When CoRh₂Zn in Fm-3m (transition: Curie) is calculated with PBE linear response, Monte Carlo, the Curie temperature by linear response is 860 K.
We ran r²SCAN linear response, Monte Carlo on Ni9O8F2 in C2/m (transition: Curie) and found that its Curie temperature by linear response is 390 K.
We ran PBE linear response, Monte Carlo on Heusler Co2MnSb in Fm-3m (transition: Curie) and found that its Curie temperature by linear response is 1018 K.
When FeAuF6 in R-3 is calculated with r²SCAN linear response, Monte Carlo, the Curie temperature by linear response is 608 K.